Calculated properties

Cu2GeHgSe3Te (Cm) | r2SCAN+rVV10 | bulk modulus B: 63 GPa
TiNbGeC (P-6m2) | r2SCAN meta-GGA | bulk modulus B: 184 GPa
Fe6NiV5 (Immm) | r2SCAN meta-GGA | bulk modulus B: 137 GPa
Ga7Y2 (P-3m1) | r2SCAN meta-GGA | bulk modulus B: 79 GPa
BaGa2Te4 (I422) | r2SCAN+rVV10 | bulk modulus B: 27 GPa
Al3Ca5Ga2Sn (P-6m2) | r2SCAN meta-GGA | bulk modulus B: 48 GPa
CaNiAs2 (Cmcm) | r2SCAN meta-GGA | bulk modulus B: 85 GPa
ordered TiTe1.5Se0.5 (P-3m1) | r2SCAN+rVV10 | bulk modulus B: 30 GPa